With r2SCAN + T-matrix and Boltzmann transport, we obtain for the point defect Cr<sub>Zn</sub> in ZnO (zinc oxide) (charge state +2, 2 unpaired electrons, free-carrier scattering neglected, defect concentration 1 × 10²⁰ cm⁻³, directionally averaged) (remark: this method missed its lab check on dopants that give free carriers; the defect's scattering is probably a little low; leaves out scattering by the defect's spin or reorientation) a lattice thermal conductivity at 300 K with defect scattering from force-constant changes only of 36.5 W m-1 K-1.
With r2SCAN, we obtain for an O atom (bonded to 1 In and 2 Ga; 2.59 Å from the defect) at interstitial H (charge -1; as H on metal; nearest metals Ga at 1.8 Å, In at 1.9 Å, Ga at 2.5 Å, Ga at 2.9 Å and Ga at 3.1 Å) in amorphous In-Ga oxide (In:Ga = 2:1) (remark: not checked against measurements; a learned potential made the glass; usually not the lowest form at this charge; without the cell's charged background, about 0.2 eV higher per unit of positive charge; with the core hole its sign may differ) an initial-state chemical shift of the O 1s binding energy from its mean in the defect-free film of 0.15 eV and a defect-induced initial-state shift in the O 1s binding energy of the same atom of -0.01 eV.
With BEEF-vdW on rev-vdW-DF2 geometries, we obtain for an ordered monolayer of the amine C18H39N (R-NH2 → RNH2*, R = octadecyl) on bare monoclinic ZrO2(001) (remark: this kind of calculation missed its lab check; at one density or more, includes a rearrangement of the surface) an optimal packing density in terms of energy per molecule, comparing 2.48 and 3.73 of 2.48 molecules/nm².
Calculations on a Ga atom (bonded to 4 O; 3.25 Å from the defect) at interstitial H (charge +1; as a hydroxyl; nearest metals Ga at 2.4 Å, Zn at 2.5 Å, Ga at 3.1 Å, Ga at 3.2 Å and Ga at 3.3 Å) in a-InGaZnO (In:Ga:Zn = 1:4:1) with LAK on r2SCAN geometries (remark: such values missed their lab check; a learned potential made the glass; includes a lasting rearrangement of the glass; the sign means little, as η is near 1) yield a C_Q (e²qQ/h) of ⁷¹Ga of -10.6 MHz.
Calculations on Nb at the coincidence interface of Ru(0001) with O-terminated α-quartz SiO2(0001) (one solute atom per 0.82 nm², matched at 13:4 surface cells, rotated by 13.9°, SiO2 strained by -0.9% and -0.9%) with PBEsol (remark: the same calculation in r2SCAN missed its lab check; an idealized interface, with no sites tried inside the SiO2; may depend strongly on the coverage; the fracture surfaces are metastable; the bare oxygen-rich face may have a lower form) yield a change in Griffith work of interfacial separation per solute atom (Rice-Wang, negative if embrittling), solute on the ruthenium fracture surface of 1.80 eV.
With LAK on r2SCAN geometries, we obtain for an O atom (bonded to 2 In and 1 Zn; 3.14 Å from the defect) at an O vacancy with one H 4.1 Å away (charge +1; as H on metal; the missing O was bonded to 2 Ga and 1 Zn; the metals nearest to the vacant site are Zn at 2.0 Å, Ga at 2.5 Å, Ga at 3.3 Å, In at 3.6 Å and In at 3.7 Å) in InGaZnO<sub>4</sub> (amorphous, low density, 4.75 g/cm³) (remark: such values missed their lab check; a learned potential made the glass; includes a lasting rearrangement of the glass) a C_Q (e²qQ/h) of ¹⁷O of 5.48 MHz.
With HSE06, we obtain for the point defect Co<sub>Al</sub> in AlN (aluminum nitride) (charge +1, spin 5/2, about C3v symmetry, nucleus: Al with 4 N at 1.88 to 1.94 Å, 3.1 Å from the atom with the most spin, mean of 3 alike) (remark: the isotropic part lacks core polarization) an aluminum-27 A-tensor principal value closest to zero of 0.08 MHz, an intermediate-magnitude principal component of A(²⁷Al) of 0.48 MHz and a largest-magnitude principal component of A(²⁷Al) of 2.92 MHz.
With r2SCAN, we obtain for the S<sub>C</sub>–C<sub>i</sub> pair in 4H-silicon carbide (h configuration on the C sublattice, M(q = +1) = 1 μ_B, M(q = 0) = 0 μ_B, with the q = +1 state metastable) (remark: it has rearranged away from the named sites; such values missed their lab check) a lattice relaxation energy in charge state +1, starting from the relaxed structure of charge state 0 of 0.36 eV, a S<sub>HR</sub> in charge state +1, from the geometry of charge state 0 of 7.0, an effective mode energy in charge state +1, one-dimensional +1/0 configuration coordinate of 43 meV, a lattice relaxation energy in charge state 0, starting from the relaxed structure of charge state +1 of 0.42 eV, a S<sub>HR</sub> in charge state 0, from the geometry of charge state +1 of 7.6 and an effective mode energy in charge state 0, one-dimensional +1/0 configuration coordinate of 48 meV.
With r2SCAN, we obtain for F bound to the Ti vacancy in cubic TiRu (space group Pm-3m, No. 221) (1 Ru and 4 Ti around F, after a single Ru atom has migrated from its regular site to one normally occupied by Ti) (remark: not checked against measurements) a ZPE-uncorrected E<sub>bind</sub>(F_i–vacancy) with attraction taken as positive of 2.25 eV and a vacancy trapping energy of interstitial fluorine with zero-point correction (positive when trapping is favorable) of 2.25 eV.
With binary-encounter-Bethe (BEB) theory on G0W0 levels//ωB97X-D3(BJ), we obtain for gaseous FeCl3 (name: iron trichloride) (remark: not checked against measurements) a total electron impact ionisation cross-section at 100 eV of 12.7 Å², a total electron impact ionisation cross-section at 200 eV of 10.2 Å², a total electron impact ionisation cross-section at 500 eV of 6.11 Å² and a total electron impact ionisation cross-section at 1000 eV of 3.75 Å².
Calculations on an O atom (bonded to 4 Zn; 3.10 Å from the defect) at an O vacancy holding two H (charge 0; as two H on metals; the missing O was bonded to 2 Ga and 1 Zn; nearest metals Ga at 1.8 Å, Zn at 2.0 Å, Ga at 2.8 Å, Zn at 3.2 Å and Zn at 3.3 Å) in a-Ga-Zn-O (cation ratio Ga:Zn = 1:5) with r2SCAN (remark: not checked against measurements; a learned potential made the glass; includes a lasting rearrangement of the glass; with the core hole its sign may differ) yield an initial-state chemical shift of the O 1s binding energy from its mean in the defect-free film of 0.23 eV and a defect-induced initial-state shift in the O 1s binding energy of the same atom of -0.06 eV.
With ωB97M-V/C-PCM//B3LYP-D4, we obtain for HF cleavage of the Si-O bond of Si(CH<sub>2</sub>CH<sub>2</sub>CF<sub>3</sub>)(CH<sub>3</sub>)<sub>2</sub>-OSiH<sub>3</sub>, a cluster model of a silylated oxide or low-k film, in water (1 M etchant, 3 more waters treated explicitly, associative channel) (remark: this method missed its lab check; the change with temperature is unreliable) a log10 of the Eyring rate constant per bond (s⁻¹) at 80 °C and 1 M etchant of -6.7.